## palladium at the Σ5 (210)[001] symmetric tilt grain boundary in fcc copper, one solute atom per 0.86 nm²
DFT (PBEsol) results
remark: the same calculation in r2SCAN missed its lab check
segregation energy at the preferred site with respect to the substitutional position in bulk Cu (negative = exothermic): -0.32 eV

## Mg at the coincidence interface of Cu(111) with Ru(0001), substituting on the most compressed Cu site, one solute atom per 0.72 nm², matched at 13:12 surface cells, rotated by 16.1°, Ru strained by -2.7% and -2.7%
DFT (r2SCAN) results
remark: not checked against measurements; an idealized interface, with no sites tried inside the Ru
segregation energy relative to a substitutional site in bulk Cu (negative = favorable segregation): 0.04 eV

## Al at the coherent Cu(111)/bilayer h-BN interface, one solute atom per 0.66 nm², matched at 1:1 surface cells, rotated by 0°, BN strained by 0.7% and 0.7%
rev-vdW-DF2 results
remark: not checked against measurements; an idealized interface, with no sites tried inside the BN
segregation energy at the preferred site with respect to the substitutional position in bulk Cu (negative = exothermic): -0.07 eV

## Co at the Cu(111)/TiN(111) coincidence interface with N-terminated TiN, substituting on the most open Cu site, one solute atom per 0.66 nm², matched at 4:3 surface cells, rotated by 30°, TiN strained by -2.4% and -2.4%
DFT (r2SCAN) results
remark: not checked against measurements; an idealized interface, with no sites tried inside the TiN
segregation energy relative to a substitutional site in bulk Cu (negative = favorable segregation): -0.01 eV

## Ag at the Cu(111)/α-quartz SiO2(0001) coincidence interface with O-terminated SiO2, one solute atom per 0.66 nm², matched at 4:1 surface cells, rotated by 0°, SiO2 strained by 2.8% and 2.8%
RPBE results
remark: not checked against measurements; an idealized interface, with no sites tried inside the SiO2
segregation energy at the preferred site with respect to the substitutional position in bulk Cu (negative = exothermic): -0.23 eV

## Mn at the coincidence interface of Cu(111) with bcc Ta(110), substituting for Cu 3.1 Å from the interface plane, one solute atom per 0.78 nm², matched at 14:10 surface cells, rotated by 10.2°, Ta strained by 3.1% and -2.7%
DFT (r2SCAN) results
remark: not checked against measurements; an idealized interface, with no sites tried inside the Ta
segregation energy relative to a substitutional site in bulk Cu (negative = favorable segregation): -0.10 eV

## Al at the coincidence interface of Cu(111) with β-Si3N4(0001), one solute atom per 0.50 nm², matched at 9:1 surface cells, rotated by 0°, Si3N4 strained by -0.3% and -0.3%
DFT (PBEsol) results
remark: not checked against measurements; an idealized interface, with no sites tried inside the Si3N4
segregation energy at the preferred site with respect to the substitutional position in bulk Cu (negative = exothermic): -0.21 eV

## Ru segregant at the Al-terminated Cu(111)/α-Al2O3(0001) coincidence interface, one solute atom per 0.72 nm², matched at 13:4 surface cells, rotated by 13.9°, Al2O3 strained by -4.2% and -4.2%
DFT (r2SCAN) results
remark: not checked against measurements; an idealized interface, with no sites tried inside the Al2O3; the cell's two interfaces act on each other across the thin layer
segregation energy at the preferred site with respect to the substitutional position in bulk Cu (negative = exothermic): -0.22 eV

## Co at the coincidence interface of Cu(111) with Si-terminated 3C-SiC(111), substituting for Cu 1.2 Å from the interface plane, one solute atom per 0.72 nm², matched at 13:9 surface cells, rotated by 13.9°, SiC strained by -1.4% and -1.4%
DFT (r2SCAN) results
remark: not checked against measurements; an idealized interface, with no sites tried inside the SiC
segregation energy relative to a substitutional site in bulk Cu (negative = favorable segregation): -0.04 eV

## Zr at the coincidence interface of Cu(111) with N-terminated WC-type TaN(0001), one solute atom per 0.66 nm², matched at 4:3 surface cells, rotated by 30°, TaN strained by -0.6% and -0.6%
RPBE results
remark: not checked against measurements; an idealized interface, with no sites tried inside the TaN; the two sides sheared, so it depends on the coverage
segregation energy at the preferred site with respect to the substitutional position in bulk Cu (negative = exothermic): -3.10 eV

## interfacial S at coincident Cu(111)/w-AlN(0001) (Al-terminated), one solute atom per 0.72 nm², matched at 13:9 surface cells, rotated by 13.9°, AlN strained by -2.2% and -2.2%
DFT (PBEsol) results
remark: not checked against measurements; an idealized interface, with no sites tried inside the AlN
segregation energy at the preferred site with respect to the substitutional position in bulk Cu (negative = exothermic): -1.12 eV

## interfacial Mn at coincident Cu(111)/W(110), one solute atom per 1.11 nm², matched at 10:8 surface cells, rotated by 5.3°, W strained by -0.3% and -2.3%
RPBE results
remark: not checked against measurements; an idealized interface, with no sites tried inside the W
segregation energy at the preferred site with respect to the substitutional position in bulk Cu (negative = exothermic): -0.21 eV